| Compound | Symmetry | System | Method | Remark | Result | experiment |
|---|---|---|---|---|---|---|
| HfVTi2O8 | Pmm2 | - | PBEsol+U | - | highest spin moment of any atom 1.031 Bohr magnetons | - |
| cubic Sn3N4 | I-43d | - | LDA | - | theoretical smallest valence-to-conduction band gap at the same k-point 0.208 eV | Sn3N4 (γ, spinel, Fd-3m): band gap = 1.55 eV |
| trigonal Ag2CuSn | P3m1 | - | LDA | - | mean magnitude of the group velocity on the Fermi surface 9.469 10⁵ m/s | - |
| cubic TiSiO4 | F-43m | +1.5% (001) biaxial strain | HSE03 | - | theoretical electronic band gap 5.31 eV | - |
| hexagonal TiO2 | P6222 | - | PBE | - | energy per atom referenced to the P3121 structure 1.21 meV/atom | - |
| trigonal HfZrVN3 | P3m1 | -1.6% (0001) biaxial strain | PET-OMat-S (machine-learned potential) | - | average volume per atom 10.8 Å³/atom | - |
| hexagonal AuAgCu2In2 | P-6m2 | - | PET-OMat-S (machine-learned potential) | without LO-TO splitting | ω_max(Γ) 172 cm-1 | - |
| orthorhombic SnGeO4 | Cmmm | uniaxially strained by +1.6% along [100], zero transverse strain | LDA | - | theoretical electronic band gap 0.33 eV | - |
| orthorhombic CoFe | Cmmm | +2.25% axial strain in the [001] direction | rSCAN | - | D(E) averaged from about 0.2 eV below to about 0.2 eV above E_F 0.513 states/eV per atom; mean magnitude of the group velocity on the Fermi surface 5.528 10⁵ m/s; spin polarization P close to the Fermi level -48.80 %; highest spin moment of any atom 2.783 Bohr magnetons | unstrained CoFe (CuZn type, Pm-3m): ordered moment = 3 μB (for Fe, ordered state) |
| wurtzite AlN | P63mc | -2.4% biaxial strain in the (10-10) plane | PBEsol | - | lowest zone-center optical phonon frequency (negative if imaginary) 233.8 cm-1; mean clamped-ion dielectric constant 4.524 | unstrained AlN (P63mc): electronic permittivity = 4.6 |
| Sb2SeTe2 | - | 2D form | WC | doubtful | ionization energy 4.89 eV | - |
| trigonal CsLi3S2 | P-3m1 | - | GW (G₀W₀@LDA) | - | theoretical smallest valence-to-conduction band gap at the same k-point 4.647 eV | - |
| Cs3AuTe | P63/mmc | - | r²SCAN+D3(BJ) | - | average volume per atom 61.0 Å³/atom | - |
| BiSbSeTe2 | - | sheet | PBE+D3(BJ) | - | ionization energy 5.08 eV | - |
| cubic NdRh3C | Pm-3m | +0.75% (001) biaxial strain | PET-OMat-S (machine-learned potential) | - | energy difference ΔE with respect to the unstrained lattice 1.167 meV/atom; average in-plane normal stress (+ tensile, − compressive) 1.603 GPa | - |
| tetragonal Sc2ReO5 | P4/n | keeping the Y2ReO5 lattice | HSE06 | - | theoretical electronic band gap 2.02 eV | - |
| tetragonal Pt8Ga2Te | P4/mmm | - | SevenNet-0 (machine-learned potential) | - | elastic stiffness constant C44 17.11 GPa | - |
| tetragonal Tl2ClBr | P4/mmm | - | PBEsol | - | average volume per atom 33.4 Å³/atom | - |
| orthorhombic NbVN2 | Pmm2 | - | r2SCAN | without LO-TO splitting | ω_max(Γ) 628 cm-1 | - |
| rhombohedral NaBiTi2O6 | R3 | at p = 4 GPa | PBE | - | direction-averaged hole mass m_h (harmonic mean) 1.691 m_e | - |
| rhombohedral BN | - | - | rev-vdW-DF2 | - | bulk elastic modulus 140 GPa | bulk modulus = 33.4 GPa (rhombohedral, energy-dispersive XRD) |
| trigonal Mg3P2 | P-3m1 | - | GW (G₀W₀@PBE) | - | theoretical smallest valence-to-conduction band gap at the same k-point 2.531 eV | Mg3P2 (Ia-3): band gap = 1.6 eV (approximate value) |
| Li4NBr | P-43m | - | HSE06 | - | theoretical smallest valence-to-conduction band gap at the same k-point 1.492 eV | - |
| monoclinic NaAg4Cl5 | C2/m | - | PBE | - | E_form -0.72 eV/atom | - |